DFT results

InGa3N2As2 (Cmm2), neutral Ga vacancy (site 2 of 2), 32-atom cell by WC → average DOS within approximately ±0.4 eV of the Fermi level 0.181 states/eV per atom